First-principles data

Experimentally, the interface of Ge with BaTiO3 has a conduction band offset of 0.1 eV (in size, approximate; epitaxial a-axis film on Ge with half-monolayer Sr template). the rhombohedral BaTiO$_{3}$(11-20)/cubic Ge(110) interface, coincidence cell 2 was studied in r²SCAN+rVV10 with HSE06 band edges, where its VBO (BaTiO$_{3}$ − Ge) equals -3.74 eV and its CBO (BaTiO$_{3}$ − Ge) equals -0.746 eV.